Simulation summary

RbPb2Ta3O10 (space group Amm2) / r2SCAN meta-GGA / magnetic moment 0.0 μB per atom
Cr2Sc (space group I4122, tetragonal) / r2SCAN meta-GGA / magnetic moment 0.0 μB per atom
Ni2Sr5O4Cl6 (space group I4/mmm, tetragonal) / r2SCAN meta-GGA / magnetic moment 0.0 μB per atom
PdBF7 (space group P3m1, trigonal) / r2SCAN meta-GGA / magnetic moment 0.0 μB per atom
LuLaF6 (space group C2/m, monoclinic) / r2SCAN meta-GGA / magnetic moment 0.0 μB per atom
FeCrO4H2 (space group Cc, monoclinic) / r2SCAN+U / magnetic moment 0.0 μB per atom
hcp hafnium (space group P63/mmc, hexagonal) / DFT (PBE) / magnetic moment 0.0 μB per atom
LaNaCs2P2 (space group P-4m2, tetragonal) / r2SCAN meta-GGA / magnetic moment 0.0 μB per atom